Within DD-PBE0 on HSE06 geometries, Sn_Ga-V_N in GaN (charge +1, spin 1/2, about C1 symmetry, nucleus: Ga with 3 N at 1.92 to 1.94 Å, 3.4 Å from the atom with the most spin) is found to have a ⁶⁹Ga nuclear quadrupole coupling eQV_zz/h of 50.2 MHz and an atomic spin population (Voronoi partitioning) of 0.125 electrons.